Computed values

With PBEsol, we obtain for SrCaCuGa in R3m, No. 160 a θD^el of 186.5 K.
Calculations on AgGaSTe in I2_12_12_1, No. 24 with SevenNet-l3i5 (machine-learned potential) yield a θD^el of 174.1 K.
With PET-OMat-S (machine-learned potential), we obtain for In3AlSbAs3 in Amm2 a θD^el of 242.7 K.
With PBEsol, we obtain for RbNa2OCl in P4/mbm, No. 127 a θD^el of 288.0 K.
Calculations on TiRhAu in C2/c, No. 15 with HSE06 yield a θD^el of 259.3 K.
Calculations on HfIn2Ga in I-4m2, No. 119 with PBEsol yield a θD^el of 271.8 K.
With PBEsol, we obtain for TaRuNiCu in I-4m2, No. 119 a θD^el of 359.2 K.
Calculations on ZrRuPdGa in I-4m2, No. 119 with PBEsol yield a θD^el of 347.5 K.
With PBEsol, we obtain for Cs3KH3Br in Pmmm a θD^el of 151.3 K.
Calculations on Ag2BiGaO4 in P-3m1, No. 164 with PBEsol yield a θD^el of 244.6 K.
With PBEsol, we obtain for In3AlP3Sb in Cm a θD^el of 284.5 K.
Calculations on ZnIn2SnO6 in R3 with PBEsol+D3 yield a θD^el of 430.1 K.
Calculations on BaIr2B2 in Fddd, No. 70 with PBEsol yield a θD^el of 332.9 K.
Calculations on Ru4Al9In3 in P2/m, No. 10 with PET-OMAD-S (machine-learned potential) yield a θD^el of 420.2 K.
Calculations on ZrPt2Ni in P4/mmm, No. 123 with optPBE-vdW yield a θD^el of 330.1 K.
With PET-OMAD-S (machine-learned potential), we obtain for SnGe3Si in Imm2, No. 44 a θD^el of 285.6 K.
With PBEsol, we obtain for Ta5Co in C2/m, No. 12 a θD^el of 286.3 K.
Calculations on YCuSe2 in C2/m, No. 12 with PBEsol yield a θD^el of 256.5 K and a directionally averaged hole effective mass (harmonic mean) of 0.336 m_e.
With PBEsol, we obtain for Y2NO in R-3m a θD^el of 584.9 K.
Calculations on Sn2Ge3Si3 in Pm with PET-OMAD-S (machine-learned potential) yield a θD^el of 306.2 K.
With MACE-MPA-0 (machine-learned potential), we obtain for Gd3HfO in P-4m2 a θD^el of 244.4 K.
Calculations on MgHgZn2Te4 in R3m with PBEsol yield a θD^el of 178.8 K.
Calculations on ZnTaVO6 in P1, No. 1 with PBEsol yield a θD^el of 267.0 K.
With PBEsol, we obtain for Sc2TiPt3 in Immm, No. 71 a θD^el of 282.6 K.
With PET-OMat-S (machine-learned potential), we obtain for MgNi2In in P6_3/mmc, No. 194 a θD^el of 327.9 K.
Calculations on AuAlSe2 in P4_2/m, No. 84 with r²SCAN yield a θD^el of 125.0 K.
Calculations on Fr2CaH4 in I4/mmm, No. 139 with PBEsol yield a θD^el of 170.9 K.
Calculations on AgScGeS4 in I-4, No. 82 with PBEsol yield a θD^el of 173.7 K.
With PBEsol, we obtain for Al4NPAs2 in Pm, No. 6 a θD^el of 457.2 K.
Calculations on Zr2Nb2SnGe in Cmcm, No. 63 with PET-OMat-S (machine-learned potential) yield a θD^el of 317.9 K.
With PBEsol, we obtain for Ir2AgZn3 in Cmmm, No. 65 a θD^el of 318.9 K.
With PET-OMat-S+D3(BJ) (machine-learned potential), we obtain for Li2Ga2S3Se in C2, No. 5 a θD^el of 311.1 K.